Calculations on Ti3Pd5 (P4/mmm) (at 20 GPa) with hybrid DFT (HSE06) yield a mean atomic volume of 14 Å^3/atom. Calculations on BaIrO3 (P63/mmc) with DFT (r2SCAN) yield a density of states within about 0.2 eV of the Fermi energy of 0.474 states/eV per atom. With DFT (r2SCAN), we obtain for PdCo2Pt5Ni2 (P2/m) a density of states within about 0.2 eV of the Fermi energy of 0.826 states/eV per atom, a spin polarization near the Fermi level of -51.12 %, a shear modulus (VRH average) of 88.94 GPa, a VRH Young's modulus of 235.5 GPa, a largest single-site spin moment (m_max) of 2.215 Bohr magnetons and a VRH Poisson's ratio of 0.324. Calculations on Sb3AsTe3 (R-3m) with r2SCAN+D3(BJ) yield a cell length a of 4.209 Å, a lattice parameter c of 83.19 Å, a crystallographic density D_x of 6.424 g/cc and an average nearest-neighbor distance of 2.947 Å. Calculations on PbMgSeTe (P2/m) with optPBE-vdW (remark: doubtful: it includes the strain energy of another functional's geometry) yield a formation energy of -0.7 eV atom⁻¹. With mTASK, we obtain for C6H3I3 (P212121) (at 1.5 GPa) a reciprocal of the direction-averaged inverse hole effective mass of 1.512 mₑ. With rev-vdW-DF2, we obtain for HCl (Pnma) a m_e* of 0.47 mₑ. Calculations on Y3GaSe2 (C2/c) with DFT (PBEsol) (remark: doubtful: it relaxed to a cell whose proportions differ from the given one's by over 8%) yield a calculated band gap E_g of 0.0 eV.